{"compound": "ordered HfS1.5Te0.5", "space_group": "P3m1", "method": "rVV10", "atomic volume [Å³/atom]": 24.7}
{"compound": "cubic NO2", "space_group": "Im-3", "method": "MACE-MPA-0+D3(BJ) (machine-learned potential)", "B0 [GPa]": 11, "lab value": "NO2 (ionic nitrosonium nitrate, orthorhombic, Pna21): bulk modulus 45.2 GPa (298 K, Birch-Murnaghan fit, extrapolated to zero pressure, X-ray diffraction compression)"}
{"compound": "AgSe4SiTl", "space_group": "I-4", "method": "r2SCAN-L", "atomic volume [Å³/atom]": 26.7}
{"compound": "Cu3S4Sb", "space_group": "P-43m", "system": "P-42m ordered phase", "method": "SevenNet-l3i5 (machine-learned potential)", "remark": "doubtful: a label or description may not fit the structure that was computed", "ΔE relative to the P-43m configuration [meV atom⁻¹]": 0.000}
{"compound": "RbCsAg2Te2", "space_group": "P-3m1", "method": "hybrid DFT (HSE06)", "heat of formation [eV/atom]": -0.78}
{"compound": "BiTe", "space_group": "P63/mmc", "method": "SCAN", "remark": "doubtful", "DOS within ~0.2 eV of EF [states/eV per atom]": 0.621}
{"compound": "wolframite-type MgMoO4", "method": "r2SCAN+rVV10", "me* [m_0]": 1.82}
{"compound": "MgLuNi2P2", "space_group": "P-3m1", "system": "on the lattice of MgLaNi2P2", "method": "SevenNet-l3i5 (machine-learned potential)", "Hill shear modulus [GPa]": 36.15, "isotropic Young's modulus in the Voigt–Reuss–Hill (VRH) scheme [GPa]": 92.92, "C11 [GPa]": 195.6, "C12 [GPa]": 83.93, "C13 [GPa]": 57.61, "C33 [GPa]": 51.30}
{"compound": "MgPb3S4", "space_group": "C2/m", "system": "(001) in-plane biaxial strain of +1%", "method": "AK13", "directional harmonic mean hole mass ⟨1/mh*⟩⁻¹ [m_0]": 0.345}
{"compound": "BaMgO6TaY", "space_group": "F-43m", "method": "HSE06+BSE", "index of refraction at 589 nm (excitons included)": 2.294}
{"compound": "AlMg2Y3", "space_group": "P-3m1", "method": "SevenNet-l3i5 (machine-learned potential)", "atomic volume [Å³/atom]": 25.9}
{"compound": "Al3Ni", "space_group": "Pmmm", "system": "+1.6% biaxial strain in (001), no Poisson relaxation", "method": "vdW-DF", "lowest optical-branch frequency at the BZ center (negative for an imaginary mode) [cm⁻¹]": 86.85}
{"compound": "Hf2ZrTiN4", "space_group": "C2/m", "system": "+2% uniaxial strain along [100], other dimensions held", "method": "DFT-PBEsol", "DOS within ~0.2 eV of EF [states/eV per atom]": 0.362, "strain energy [meV atom⁻¹]": 5.740, "uniaxial stress σ (positive in tension) [GPa]": 8.889}
{"compound": "Li2ReSe3", "space_group": "R-3c", "method": "N12", "atomic volume [Å³/atom]": 16.4}
{"compound": "AlMoW6", "space_group": "R-3m", "method": "r2SCAN+SOC", "DOS within ~0.2 eV of EF [states/eV per atom]": 0.495}
{"compound": "Cd3SSe2TeZn", "space_group": "Amm2", "method": "hybrid DFT (HSE06)", "heat of formation [eV/atom]": -0.67}